Computed values

Zr3CN2 (P63/mmc), (10-11) surface / r2SCAN / γ_surf 2.17 J/m²
Y2WC2 (C2/c), (11-1) surface / r2SCAN / γ_surf 1.67 J/m²
Mg9Zn2As4Te5 (R-3m), (01-18) surface / r2SCAN+rVV10 / γ_surf 0.64 J/m²
(110) cubic ZnIn2Se2S2 surface (F-43m) / r2SCAN / γ_surf 0.47 J/m²
(001) monoclinic Ni5Pt3 surface (P2/m) / r2SCAN / γ_surf 1.65 J/m²
(221) CsCl-type PdIn surface / LDA / γ_surf 1.22 J/m²
(111) tetragonal Ba2SrSiO5 surface (I4/mcm) / r2SCAN (remark: perhaps lowered by a distortion) / γ_surf 0.78 J/m²
(210) cubic La3CSb surface (Pm-3m) / r2SCAN+rVV10 / γ_surf 0.94 J/m²
(011) orthorhombic Ni3Pd13 surface (Amm2) / r2SCAN / γ_surf 1.76 J/m²
(151) orthorhombic Pd5Au4Sn surface (Cmmm) / r2SCAN / γ_surf 1.17 J/m²
(021) monoclinic Hf3Ti3C2N3 surface (Cm) / PBEsol / γ_surf 2.47 J/m²
(110) tetragonal W5Si6 surface (I4/mmm) / r2SCAN / γ_surf 2.49 J/m²
TlCaN (P4/nmm), (113) surface / r2SCAN / γ_surf 0.55 J/m²
SnSe2 (P-1), (001) surface / r2SCAN+rVV10 / γ_surf 0.26 J/m²
AgIn(CO3)2 (R-3), (10-17) surface / r2SCAN+rVV10 / γ_surf 0.65 J/m²
(0001) hexagonal KNbTe2 surface (P-6m2) / r2SCAN+rVV10 / γ_surf 0.58 J/m²
(01-13) trigonal SrZr2ON2 surface (P-3m1) / r2SCAN / γ_surf 1.08 J/m²
(011) orthorhombic GdSc23Te12Se24 surface (Pmm2) / r2SCAN+rVV10 (remark: may be polar) / γ_surf 0.65 J/m²
Ca3Zn3Te2O12 (Ia-3d), (211) surface / r2SCAN / γ_surf 1.58 J/m²
(010) triclinic Zr3O3N2 surface (P-1) / r2SCAN / γ_surf 1.30 J/m²
Mn2SnO6 (P42/mnm), (210) surface / r2SCAN (remark: may be polar) / γ_surf 1.42 J/m²
(211) cubic Ti4Ru7As6 surface (Im-3m) / r2SCAN / γ_surf 1.42 J/m²
(101) triclinic TlCuMg17Cd5S24 surface (P1) / r2SCAN / γ_surf 0.61 J/m²
CuMg3AlTe5 (P21), (001) surface / r2SCAN+rVV10 / γ_surf 0.43 J/m²
(130) tetragonal Ti4Os5Ge surface (P4/m) / r2SCAN / γ_surf 2.95 J/m²
(100) orthorhombic ordered Hg0.75Cd0.25Se surface (Pmn21) / r2SCAN+rVV10 / γ_surf 0.31 J/m²
(310) monoclinic ordered BeSe0.375S0.625 surface (Cm) / r2SCAN / γ_surf 0.55 J/m²
TaReO6 (R3), (0001) surface / r2SCAN (remark: may be polar) / γ_surf 1.09 J/m²
(10-12) trigonal Fe2Co3Si surface (P-3m1) / r2SCAN / γ_surf 2.41 J/m²
(0001) trigonal Mg3Ni2 surface (P-3m1), no spin / r2SCAN / γ_surf 0.86 J/m²
CuMgHgAlTe4 (I-4), (100) surface / r2SCAN / γ_surf 0.46 J/m²
(0001) hexagonal NiPdGe surface (P63/mmc), no spin / PBEsol (remark: perhaps lowered by a distortion) / γ_surf 1.44 J/m²